Simulation summary

[PBEsol] monoclinic Ta5WC6 in #12, neutral Ta vacancy defect (site 3 of 3), 36-atom supercell, referenced to the pure elements (remark: doubtful): defect formation enthalpy ΔHf = 3.7 eV